DFT results

## Bi2Ge2Te5 (P-3m1)
HSE06+D3 results
net magnetic moment μ: 0.00 μ_B/atom

## monoclinic C$_{2}$H$_{2}$N$_{6}$ (P2$_{1}$/c)
r²SCAN+rVV10 results
net magnetic moment μ: 0.00 μ_B/atom